At the r2SCAN level, Cu4GeSe4 (R3m) shows a B0 of 54 GPa. At the r²SCAN+rVV10 level, Bi2Se4Sr (Imma) shows a B0 of 42 GPa. According to r²SCAN+D4, BrNbTe (C2/m) has a modulus of rigidity of 18 GPa and a tensile modulus of 46 GPa. According to r²SCAN+U, at the ground state's structure, Ba4H6Lu3NaO6 (P2_1/c) has an estimated energy of the trivalent cerium 5d state below the bottom of the conduction band of 1.23 eV. At the r²SCAN+rVV10 level, B2F6Te (C2) shows a theoretical smallest direct gap of 1.72 eV. At the r²SCAN+U level, CuMg20MnO24 (001) (P2/m) (on: anion) shows an adsorption energy of atomic hydrogen on a surface anion of -1.73 eV. According to r2SCAN, AlTiZn2 (P4/mmm) has a modulus of rigidity of 81 GPa and a tensile modulus of 198 GPa. According to HSE06, CaMg3Te4 (P-3m1) has a theoretical bandgap energy of 2.31 eV.